Calculated properties

An O atom (bonded to 3 In and 1 Ga at 1.92 to 2.24 Å) in amorphous In-Ga-Zn oxide (In:Ga:Zn = 3:2:1) (defect-free, quenched sample 5) was studied in LAK on r2SCAN geometries (remark: such values missed their lab check; a learned potential made the glass), where its quadrupole coupling C_Q of ¹⁷O equals -1.44 MHz.
Within rev-vdW-DF2, one niobium atom incorporated on the silicon sublattice in the outermost plane of the silicon-terminated (011) face of PtSi (unit cell with b < a < c) (remark: this method missed its lab check on pure metals; magnetic, but relaxed without spin) is found to have a substitution energy (Nb taken from solid Nb, Si returned to solid Si) of 2.14 eV and a segregation energy (from the like site 5.1 Å deep, negative if this site is favored) of 0.26 eV.
SiH$_2$I adsorbed on the CH$_2$CHCH$_2$-precovered Si-terminated NiSi$_2$(111) surface (5.2 CH$_2$CHCH$_2$/nm²) (supercell area of 1.15 nm²) was studied in RPBE//rev-vdW-DF2 (remark: the same calculation in rev-vdW-DF2 missed its lab check on clean surfaces; the surface itself rearranges; the layer has a lower arrangement that the search missed; the search may have missed a lower arrangement of the layer), where its formation energy (against SiH4(g), HI(g) and H2(g)) equals 0.22 eV and its change in adsorption energy from the clean surface (positive if weaker) equals 1.15 eV.
Within transition-state theory on PBEsol, an adsorbed Bi monomer at a type-B step (triangular microfacet) on Ti(0001) (remark: the same calculation in r2SCAN+rVV10 missed its lab check on barriers; the program warned about an electronic state; only a scale, as the barrier is under 3 kT) is found to have a rate per path of hopping on the terrace (25 °C) of 1.5e+11 s⁻¹, a rate per path of hopping on the terrace (100 °C) of 2.2e+11 s⁻¹, a rate per path of hopping on the terrace (250 °C) of 3.4e+11 s⁻¹ and a rate per path of hopping on the terrace (400 °C) of 4.3e+11 s⁻¹.
The reaction O-H* + ZnCl2 → O-ZnCl* + HCl (first ligand exchange) on monoclinic HfO$_2$($\bar{1}$11) hydroxylated to 2.3 terminal OH/nm² and 2.3 bridging OH/nm² (cell area 1.31 nm²) was studied in rev-vdW-DF2//r2SCAN+rVV10 (remark: r2SCAN+rVV10 missed its lab check on barriers), where its activation barrier (from the adsorbed state) equals 2.11 eV, its transition-state energy (relative to the separated reactants) equals -0.01 eV and its reverse barrier (from the adsorbed products) equals 0.09 eV.
Within HSE06 on r2SCAN geometries, a Ga atom (bonded to 4 O; to 5 O without the defect; 2.28 Å from the defect) at an O vacancy (charge 0; the missing O was bonded to 3 Ga; nearest metals Ga at 1.5 Å, Ga at 1.6 Å, Ga at 2.3 Å, Ga at 3.4 Å and Ga at 3.4 Å) in Ga-Zn-O in the amorphous phase (Ga:Zn at. ratio 5:1) (remark: such values missed their lab check; a learned potential made the glass) is found to have a quadrupole coupling C_Q of ⁷¹Ga of -16.3 MHz.
An O atom (bonded to C and Si; one of 2 alike) of intact adsorbed (3-aminopropyl)triethoxysilane on a-Al$_2$O$_3$ with OH coverage of 7.2 nm⁻² (adsorbed at an areal density of 0.45/nm²) was studied in r2SCAN+rVV10 (remark: one small patch, and a learned potential made the glass; the surface is metastable, as it has a lower form), where its bond length O-C equals 1.43 Å, its bond length O-Si equals 1.62 Å and its height above the adsorbate-free surface's top heavy atom equals 2.1 Å.
N2O adsorbed on Mo(110) precovered with 10.7 CO per nm² (1.12 nm² cell) was studied in optB88-vdW//rev-vdW-DF2 (remark: the same calculation in rev-vdW-DF2 missed its lab check on clean surfaces; an adsorbed state may be short-lived), where its adsorption energy (negative if bound) equals -1.18 eV.
Within DFT-LDA, polar orthorhombic (Pca21) ZrO$_2$ with Tm on 6.25% of the cation sites and compensating vacancies on 1.56% of the O sites (at zero stress, single quasirandom Zr$_{30}$Tm$_2$O$_{63}$ supercell without domain walls, tensor axes: 1 long axis, 3 along P (P = 0 in fluorite)) (remark: not checked against measurements) is found to have an elastic constant C11 of 383 GPa, an elastic constant C22 of 383 GPa, an elastic constant C33 of 373 GPa, an elastic constant C23 of 133 GPa, an elastic constant C13 of 131 GPa and an elastic constant C12 of 164 GPa.
MgZnO$_2$:Cl (Pmc2₁, No. 26) with Cl substituting for 1.56% of the O (6.6×10²⁰ cm⁻³) (ordered alloy, periodic array of neutral dopants, site beside 2 Mg and 2 Zn, at the undoped r2SCAN lattice, site symmetry m, no spin-orbit coupling) was studied in LAK on r2SCAN geometries (remark: not checked against measurements; another form is close in energy, and other methods may prefer it), where its Fermi level above the conduction band edge equals 0.730 eV.
Within r2SCAN+rVV10, the band of the O-H stretch of weakly hydrogen-bonded OH bonded to Si (the higher in wavenumber of 2 such; one mode per cell) at the reacting site before the step Mg-O-H* + Hf(NMe2)4 → Mg-O-Hf(NMe2)3* + HNMe2 (earlier: MgCp2 binds at O-H and loses Cp as CpH, then H2O replaces the grafted group's Cp with OH, releasing CpH) on OH-terminated α-cristobalite SiO$_2$(101) with 4.9 single Si-OH groups per nm² (1.6 nm² surface cell) (remark: such values missed their lab check in r2SCAN+rVV10; other bonds also changed, which the equation doesn't show; rough for a hydrogen-bonded group) is found to have an anharmonic wavenumber (Morse estimate) of 3491 cm-1.
Within r2SCAN meta-GGA, an extra Rh atom in amorphous Ta3N5 (charge +1, Fermi level at mid-gap, mean over cells' lowest sites) (remark: not checked against measurements; a learned potential made the glass) is found to have a solution energy (against bulk Rh) of -0.19 eV and a solution energy (against a free Rh atom) of -5.60 eV.
Within DLPNO-CCSD(T)/CBS//B3LYP-D4 plus ωB97M-V/SMD solvation, the aqueous cleavage of the Si-As bond of SiH2(OH)-AsH2 (a cluster model of arsenic-doped silicon) by NH2O⁻ (3 further explicit waters, etchant at 1 mol/L, associative path) (remark: this method missed its lab check; the change with temperature is unreliable) is found to have a log10 of the Eyring rate per bond in s⁻¹ (80 °C, 1 mol/L of etchant) of 6.9.
Within binary-encounter-Bethe (BEB) theory on Hartree-Fock orbitals with an ωB97M-V threshold, gaseous ZnCl2(OH2) (name: aquadichlorozinc) (remark: this method missed its lab check) is found to have a peak total electron-impact ionization cross section of 11.2 Å².
tetragonal TiO$_2$ (titanium(IV) oxide) (P4$_2$/mnm) (rutile type, shear system (010)[001], other stress components held at zero) was studied in r2SCAN meta-GGA (remark: on a k-mesh that may miss the band edges; past the first instability in r2SCAN), where its theoretical band gap (at 38.5% shear strain) equals 1.37 eV.
A Ga atom (neighbours O at 1.83, 1.87 and 1.95 Å; H at 1.53 Å; nearest metal Zn at 2.78 Å; 1.53 Å from the defect) at an O vacancy with one H 3.1 Å away (charge -1; as H on metal; the missing O was bonded to 1 Ga and 2 Zn; the metals nearest to the vacant site are Zn at 1.6 Å, Ga at 1.6 Å, Zn at 2.2 Å, Zn at 2.6 Å and In at 3.3 Å) in amorphous In-Ga-Zn oxide (In:Ga:Zn = 2:1:1) was studied in HSE06 on r2SCAN geometries (remark: such values missed their lab check; a learned potential made the glass; the structure isn't a minimum in HSE06; it may ionize in a larger cell; metals trap two of the electrons, and in HSE06 such forms are almost never as stable as charge +1; the sign means little, as η is near 1), where its quadrupole coupling C_Q of ⁷¹Ga equals 28.9 MHz and its field-gradient asymmetry η equals 0.96.
Within rev-vdW-DF2, *Al(CH3)2 + *RuCl4 → *Al(CH3)2Cl + *RuCl3 on the mixed Al/Ru-terminated RuAl(110) surface (remark: this method missed its lab check) is found to have an activation barrier from the separately adsorbed reactants of 0.56 eV.
Within r2SCAN meta-GGA, a Ga atom (bonded to 5 O; 3.78 Å from the defect) at an O vacancy holding one H (charge -1; as H on metal; the missing O was bonded to 1 In, 1 Ga and 1 Zn; nearest metals Ga at 1.7 Å, In at 2.0 Å, Zn at 2.2 Å, Ga at 3.2 Å and Ga at 3.7 Å) in a-In–Ga–Zn–O with cation ratio In:Ga:Zn = 1:4:1 (remark: not checked against measurements; a learned potential made the glass; metals trap two of the electrons, and in HSE06 such forms are almost never as stable as charge +1; without the cell's charged background, about 0.2 eV higher per unit of positive charge; with the core hole its sign may differ) is found to have an initial-state Ga 1s binding-energy shift (relative to its element's mean in the defect-free film) of -0.20 eV and an initial-state Ga 1s binding-energy shift (relative to the same atom without the defect) of 0.05 eV.
Within DD-r2SCAN, the point defect $\mathrm{Hf_{Ga}}$ in CuAu-I ordered In$_{0.5}$Ga$_{0.5}$As (ordered phase of the alloy, minimum-energy defect configuration at each q) (remark: not checked against measurements) is found to have a relaxation volume (charge +1, Fermi level at the valence band top) of 13.1 Å³, a relaxation volume (charge +1, Fermi level at the conduction band bottom) of 29.1 Å³, a slope of the formation energy with tensile biaxial strain in the (001) plane (charge +1, Fermi level at the valence band top) of -109 meV/% and a slope of the formation energy with tensile strain under uniaxial stress along [100] of the tetragonal cell (charge +1, Fermi level at the valence band top) of -54 meV/%.
Within PBEsol ΔSCF on r2SCAN+rVV10 geometries, an F atom (bonded to Ta, and to Ni of the surface) of intact adsorbed TaF5 on bare, unpassivated NiSi(010) (space group No. 62, Pnma setting, b shortest) (adsorbed at an areal density of 0.89/nm²) (remark: not checked against measurements; the thin slab distorts; the surface is metastable, as it has a lower form; partly dissociated, with a bond stretched by over 18%; at best metastable, as a reacted form is lower) is found to have a core-level F 1s binding-energy shift (relative to F bonded to Ta in gaseous TaF5, a mean over 5 such atoms, after adding the adsorbate-free surface's work function) of -3.33 eV.
Within rev-vdW-DF2//r2SCAN+rVV10, the ligand transfer F* + Al(C2H5)3 → C2H5* + AlF(C2H5)2, which hands C2H5 to a top Al atom (originally bonded to 4 F and 2 O) on amorphous-phase AlOF (1.39 nm² supercell) (remark: not checked against measurements; one site of one small amorphous model; the starting site has a lower form) is found to have an adsorption energy before reaction (negative if bound) of -1.08 eV, a reaction energy (from the separated reactants to the separated products) of 0.23 eV, a reaction energy (from the separated reactants to the adsorbed products, before desorption) of -1.14 eV and a desorption energy of the gaseous product of 1.37 eV.
Within r2SCAN with HSE06 band edges, the point defect $\mathrm{Ta_{i}}$ in cubic ordered Ga$_{0.25}$Al$_{0.75}$P (P$\bar{4}$3m) (ordered phase of the alloy) (remark: a lower state may be missing; such peaks were too low in GaN) is found to have an emission peak if radiative (electron capture at charge +2) of 1.09 eV.
C migration by the vacancy mechanism in ZrSiO4 (I41/amd) (path: the lowest for long-range travel, on O's site, paired with a vacancy of O, charge -2) was studied in r2SCAN meta-GGA (remark: not checked against measurements), where its lowest principal value of the saddle's elastic dipole less the ground state's orientation average (positive if it expands the crystal) equals -25.5 eV, its middle principal value of the saddle's elastic dipole less the ground state's orientation average (positive if it expands the crystal) equals -15.2 eV and its highest principal value of the saddle's elastic dipole less the ground state's orientation average (positive if it expands the crystal) equals 2.7 eV.
The band of the Si-H stretch of SiH3 bonded to Si (the lower in wavenumber of 2 such; one mode per cell) at the reacting site after the step Si2H6(g) → Si2H5* + H* (at the two atoms of one dimer (bare Si and bare Si)) on adsorbate-free Si$_{0.25}$Ge$_{0.75}$(001)-2×1 (2.5 nm² surface cell) was studied in r2SCAN+rVV10 (remark: not checked against measurements; the product may have lower forms), where its infrared intensity (per cell, field normal to the surface) equals 48 km/mol.
an additional O atom in a-Ru$_{80}$P$_{20}$ (in one cell, at the highest saddle of the easiest endless path, with nearby atoms Ru 1.99, Ru 2.02, Ru 2.03, Ru 2.20, Ru 2.32 Å away, without zero-point energy) was studied in r2SCAN meta-GGA (remark: not checked against measurements; for H in metallic glasses such barriers are mostly above the measured ones; a learned potential made the glass), where its activation energy of permeation (per atom, from triplet O2 gas) equals 0.75 eV and its activation energy of diffusion equals 1.31 eV.
Within HSE06 on r2SCAN+rVV10 geometries, a bilayer of GaSe-type Ga2SeTe (Se-Ga-Ga-Te from the bottom) on ZrSe2 in AbC BaaB stacking (site letters run upward, cations lowercase and anions uppercase, layers constrained to equal in-plane lattice constants) (remark: not checked against measurements) is found to have a theoretical band gap of 0.66 eV.
The band of the scissor of CH2 bonded to C and Ru (mixed with the C-C stretch of CH2 bonded to C and Ru; 2 modes per cell) at the reacting site after the step Ru(dmbd)(CO)3 → Ru(dmbd)(CO)2* + CO* (dmbd = 2,3-dimethylbutadiene) on clean W(110) (1.1 nm² surface cell) was studied in r2SCAN+rVV10 (remark: not checked against measurements; the product may have lower forms), where its infrared intensity (per cell, field normal to the surface) equals 0.7 km/mol.
A Ga atom (bonded to 5 O; 3.81 Å from the defect) at an O vacancy (charge +2; the missing O was bonded to 1 In and 2 Ga; nearest metals Ga at 2.3 Å, Ga at 2.4 Å, In at 2.6 Å, Zn at 2.8 Å and Ga at 3.1 Å) in a-In–Ga–Zn–O with cation ratio In:Ga:Zn = 2:3:1 was studied in HSE06 on r2SCAN geometries (remark: such values missed their lab check; a learned potential made the glass; includes a lasting rearrangement of the glass), where its quadrupole coupling C_Q of ⁷¹Ga equals -9.6 MHz.
Within HSE06-D3(BJ)//r2SCAN+rVV10, the reaction GeH4(g) + NH2* → NH(GeH3)* + H2(g) (exchange with a surface group; the molecule's Ge atom gives one of its own H atoms to the leaving group, and takes the surface's) at a surface Al atom on otherwise clean AlN(10-10) (a neighbouring N bears H, 1.23 nm² cell) (remark: not checked against measurements; a lower path may exist; the reference surface relaxed to a lower form; the surface rearranged as it relaxed) is found to have an activation barrier (from an intermediate) of 3.58 eV, a transition-state energy (relative to the separated reactants) of 2.27 eV and a reverse barrier (from the adsorbed products) of 2.40 eV.
An O atom (bonded to 1 Al at 1.78 Å and 2 Hf at 2.03 to 2.15 Å; bonded to the added Al; 1.7 Å into the amorphous HfO2 from the electrode's outer plane) at Al on Ta's site (in the electrode's outer plane) in a stack of amorphous HfO$_2$ sandwiched between TaN(001) electrodes with 4.8 additional O atoms/nm² was studied in LAK ΔSCF on r2SCAN geometries (remark: atoms' shifts narrowly missed their lab check; one small model of the interface; the stack has a lower, rebuilt form), where its core-level O 1s binding-energy shift (relative to the same atom without the defect) equals 0.09 eV.
An In atom (bonded to 5 O at 2.07 to 2.18 Å) in amorphous In-Ga oxide (In:Ga = 3:1) (defect-free, quenched sample 8) was studied in LAK on r2SCAN geometries (remark: such values missed their lab check, which had only other elements; a learned potential made the glass), where its quadrupole coupling C_Q of ¹¹⁵In equals -185 MHz.
Within TASK on r2SCAN+rVV10 geometries, I-substituted 2H-MoSe$_2$ (P63/mmc, 6.25% of the Se sublattice, 2.0×10²¹ dopants/cm³) (layered bulk, neutral dopants in a periodic supercell, undoped r2SCAN+rVV10 lattice parameters, without SOC) (remark: not checked against measurements) is found to have an energy of the conduction valley at 0.25 of the way from K to H relative to the band edge (undoped host) of 0.032 eV, a change on doping in the energy of the conduction valley at 0.25 of the way from K to H relative to the band edge of 0.267 eV, a depth of the valence valley at K below the valence band edge (undoped host) of 0.330 eV and a change on doping in the depth of the valence valley at K below the valence band edge of -0.017 eV.